Computed values

Formula	Symmetry	System	Theory	Remark	Highest zone-center phonon frequency [cm-1]
La2Rh2Ag	P2/m	+2.4% biaxial strain in the (001) plane, other dimensions held	r2SCAN	without LO-TO splitting	153
ZrPtGe	F-43m	-	HSE06	without LO-TO splitting	216